Simulation summary

[N12] AuBO2 (C2/c, No. 15): hole mass (harmonic mean over directions) = 1.971 m_e